First-principles data

We ran ωB97M-V//PBE0-D3(BJ) on the gas-phase reaction AlCl2(OtBu) → AlCl2 + OtBu (remark: not checked against measurements) and found that its DH_298 (bond dissociation enthalpy) is 482.9 kJ mol⁻¹, its ΔG_r at 298 K and 1 bar is 429 kJ mol⁻¹, its ΔG_r at 500 K and 1 bar is 389 kJ mol⁻¹ and its ΔG_r at 700 K and 1 bar is 350 kJ mol⁻¹.

When the gas-phase reaction Zr(NMe2)2(OH)2 → Zr(NMe2)(OH)2 + NMe2 is calculated with PBE0-D3(BJ) (remark: not checked against measurements), the DH_298 (bond dissociation enthalpy) is 338.5 kJ mol⁻¹ and the ΔrS(298 K, 1 bar) is 167 J/(mol K).

We ran PBE0-D3(BJ) on the gas-phase reaction AlMeCl2(NHMe2) → AlMeCl2 + HNMe2 (remark: this method missed its lab check) and found that its DH_298 (bond dissociation enthalpy) is 155.1 kJ mol⁻¹ and its ΔrS(298 K, 1 bar) is 169 J/(mol K).

We ran r2SCAN-D4//PBE0-D3(BJ) on the gas-phase reaction Ag(dmp) → Ag + dmp (dmp: 3-dimethylaminopropyl) (remark: not checked against measurements) and found that its DH_298 (bond dissociation enthalpy) is 168.8 kJ mol⁻¹.

When the gas-phase reaction LaCl2(OSiMe3) → LaCl2 + OSiMe3 is calculated with ωB97M-V//PBE0-D3(BJ) (remark: not checked against measurements), the DH_298 (bond dissociation enthalpy) is 567.0 kJ mol⁻¹, the ΔG_r at 298 K and 1 bar is 517 kJ mol⁻¹, the ΔG_r at 500 K and 1 bar is 480 kJ mol⁻¹ and the ΔG_r at 700 K and 1 bar is 443 kJ mol⁻¹.

When the gas-phase reaction GaCl3(NMe3) → GaCl3 + NMe3 is calculated with r2SCAN-D4//PBE0-D3(BJ) (remark: this method missed its lab check), the DH_298 (bond dissociation enthalpy) is 158.5 kJ mol⁻¹.

We ran PBE0-D3(BJ) on the gas-phase reaction SnH3(OiPr) → SnH2(OiPr) + H and found that its DH_298 (bond dissociation enthalpy) is 295.5 kJ mol⁻¹ and its ΔrS(298 K, 1 bar) is 117 J/(mol K).

We ran ωB97M(2)//PBE0-D3(BJ) on the gas-phase reaction InMe3(OH2) → InMe3 + H2O (remark: this method missed its lab check) and found that its DH_298 (bond dissociation enthalpy) is 37.9 kJ mol⁻¹.

When the gas-phase reaction TaF4(OSiMe3) → TaF4 + OSiMe3 is calculated with CCSD(T)//PBE0-D3(BJ) (remark: not checked against measurements), the DH_298 (bond dissociation enthalpy) is 537.8 kJ mol⁻¹.

When the gas-phase reaction PCl → P + Cl is calculated with CCSD(T)//PBE0-D3(BJ), the DH_298 (bond dissociation enthalpy) is 307.0 kJ mol⁻¹.

When the gas-phase reaction HfCl(OH)3 → HfCl(OH)2 + OH is calculated with r2SCAN-D4//PBE0-D3(BJ) (remark: not checked against measurements), the DH_298 (bond dissociation enthalpy) is 532.2 kJ mol⁻¹.

We ran ωB97M-V//PBE0-D3(BJ) on the gas-phase reaction InMe2(OSiMe3) → InMe2 + OSiMe3 (remark: not checked against measurements) and found that its DH_298 (bond dissociation enthalpy) is 410.5 kJ mol⁻¹, its ΔG_r at 298 K and 1 bar is 358 kJ mol⁻¹, its ΔG_r at 500 K and 1 bar is 319 kJ mol⁻¹ and its ΔG_r at 700 K and 1 bar is 280 kJ mol⁻¹.

When the gas-phase reaction ZnH(iBu) → ZnH + iBu is calculated with r2SCAN-D4//PBE0-D3(BJ) (remark: the same calculation in ωB97M-V missed its lab check), the DH_298 (bond dissociation enthalpy) is 268.6 kJ mol⁻¹.

When the gas-phase reaction Zn(OEt)2 → Zn(OEt) + OEt is calculated with ωB97M(2)//PBE0-D3(BJ) (remark: not checked against measurements), the DH_298 (bond dissociation enthalpy) is 353.5 kJ mol⁻¹.

We ran PBE0-D3(BJ) on the gas-phase reaction PCl2(OiPr) → PCl2 + OiPr (remark: not checked against measurements) and found that its DH_298 (bond dissociation enthalpy) is 353.0 kJ mol⁻¹ and its ΔrS(298 K, 1 bar) is 192 J/(mol K).

When the gas-phase reaction Al(NH2)(NMe2)2 → Al(NH2)(NMe2) + NMe2 is calculated with ωB97M-V//PBE0-D3(BJ) (remark: not checked against measurements), the DH_298 (bond dissociation enthalpy) is 393.8 kJ mol⁻¹, the ΔG_r at 298 K and 1 bar is 335 kJ mol⁻¹, the ΔG_r at 500 K and 1 bar is 295 kJ mol⁻¹ and the ΔG_r at 700 K and 1 bar is 256 kJ mol⁻¹.